Computed values

GaAs, nearest-neighbor Zn_Ga–V_As pair, charge -1, spin 1/2, about Cs symmetry, nucleus: As with 4 Ga at 2.45 to 2.49 Å, 2.49 Å from the atom with the most spin
functional: PBEsol on HSE06 geometries
remark: this charge is never the stable one
quadrupole coupling eQVzz/h of ⁷⁵As: 25.4 MHz
net spin on the atom (in its Voronoi cell): 0.051 electrons